{"compound": "wurtzite GaN", "space_group": "P63mc", "system": "In on Ga's site next to Zn on Ga's site, charge 0, spin 1/2, about Cs symmetry, nucleus: N with 2 Ga at 1.91 Å, 1 Zn at 1.98 Å and 1 In at 2.12 Å, 3.16 Å from the atom with the most spin", "method": "HSE06 hybrid DFT", "nitrogen-14 hyperfine interaction tensor eigenvalue closest to zero [MHz]": 0.48, "nitrogen-14 hyperfine interaction tensor eigenvalue with the middle absolute value [MHz]": 0.59, "A(¹⁴N) principal value (largest in magnitude) [MHz]": 23.8, "part of the ¹⁴N hyperfine constant a_iso due to core-electron spin polarization [MHz]": -7.90}
{"compound": "2H-aluminium nitride", "system": "Zr on the Al site neighboring Ti on the Al site, charge -1, spin 1/2, about Cs symmetry, nucleus: N with 2 Al at 1.80 Å, 1 Ti at 2.05 Å and 1 Zr at 2.09 Å, 2.09 Å from the atom with the most spin", "method": "HSE06 hybrid DFT", "remark": "the ground state is unsure", "nitrogen-14 hyperfine interaction tensor eigenvalue closest to zero [MHz]": 0.15, "nitrogen-14 hyperfine interaction tensor eigenvalue with the middle absolute value [MHz]": -3.01, "A(¹⁴N) principal value (largest in magnitude) [MHz]": -3.88, "part of the ¹⁴N hyperfine constant a_iso due to core-electron spin polarization [MHz]": -0.32}
{"compound": "BN", "space_group": "F-43m", "system": "vacancy of B next to interstitial H, charge -1, spin 1/2, about Cs symmetry, nucleus: N with 4 B at 1.56 to 1.58 Å, 2.43 Å from the atom with the most spin", "method": "HSE06 hybrid DFT", "nitrogen-14 hyperfine interaction tensor eigenvalue closest to zero [MHz]": 4.69, "nitrogen-14 hyperfine interaction tensor eigenvalue with the middle absolute value [MHz]": 4.78, "A(¹⁴N) principal value (largest in magnitude) [MHz]": 12.5, "part of the ¹⁴N hyperfine constant a_iso due to core-electron spin polarization [MHz]": -2.38}